Computed values

compound; symmetry; case; method; remark; result
HfLi2O6W; #83; -; PBEsol; doubtful; hole effective mass m_h* harmonically averaged over directions 0.539 mₑ
Na2VGe3O9; P63/m; -; PBE+U; -; magnetization M 0.0 μB/atom
BaO6PbSrZr; #216; -; MACE-MPA-0 (machine-learned potential); without LO-TO splitting; highest-frequency Γ mode without LO–TO splitting 738 cm^-1
tetragonal strontium carbide; -; -1.5% strain applied along the [110] axis; r2SCAN; -; theoretical min. direct gap 2.717 eV
Na3GdBr6; R3; -0.75% uniaxial strain along [0001]; HSEsol; -; magnetization M 0.7 μB/atom
barium iron niobate; #123; (110) in-plane biaxial strain of +0.8%; PBEsol; -; "length of lattice vector a 3.998 Å; c-axis lattice parameter 8.308 Å; density ρ 6.495 g cm⁻³; mean NN distance 2.140 Å; smallest first-neighbour distance of barium 2.765 Å; maximum first-shell Ba–neighbour separation r_max 3.005 Å"
Co2PdNi; Cmmm; -; r2SCAN; -; theoretical E_gap 0.0 eV
GeSn; #166; (0001) in-plane biaxial strain of +2%; PET-MAD-S 1.6 (machine-learned potential); -; "strain energy E_s 5.864 meV per atom; mean in-plane stress (negative in compression) 1.600 GPa"